Calculated properties

Compound & Space group & Method & Remark & Bulk modulus K [GPa] \\
\hline
intermetallic V$_{6}$PtAl & Pm-3, #200 & PBEsol & - & 208 \\
RbCsZn2As2 & P-3m1 & HSE06 & - & 32 \\
intermetallic ScNiCuZn & F-43m, #216 & PET-OMat-S (machine-learned potential) & - & 112 \\
Pb₂Zn₂SeSTe₂ & #6 & PBEsol & - & 43 \\
MnAu5 & Cmmm & PET-OMat-S (machine-learned potential) & - & 128 \\
V$_{3}$WSi$_{2}$C$_{2}$ & P3m1, #156 & PBEsol & - & 229 \\
Bi$_{3}$SbNb$_{4}$O$_{16}$ & P1, #1 & PBEsol & doubtful: the cell isn't fully relaxed & 85 \\
CsKAgAs & Ama2 & SevenNet-0 (machine-learned potential) & - & 14 \\
MgTaCu2 & P4/mmm & MACE-MPA-0 (machine-learned potential) & - & 112 \\
Y4AsBiSb2 & Cmmm & PET-MAD-S 1.6 (machine-learned potential) & - & 57 \\
V4GaGe & P4/mmm & SevenNet-l3i5 (machine-learned potential) & - & 126 \\
La$_{2}$PdZnAs$_{2}$O$_{2}$ & P-4m2, #115 & PBEsol & - & 84 \\